First-principles data

Crystal, Symmetry, Case, Theory, Result
Li2ClI, #122, "(001) biaxial strain, ε = +3%", AM05, average electronic part of the relative permittivity 2.898; orientationally averaged refractive index in the long-wavelength limit 1.702; birefringence Δn (ne − no) 0.004
Cs2SbF5, #63, -, GGA-PBEsol, average electronic part of the relative permittivity 2.549; orientationally averaged refractive index in the long-wavelength limit 1.597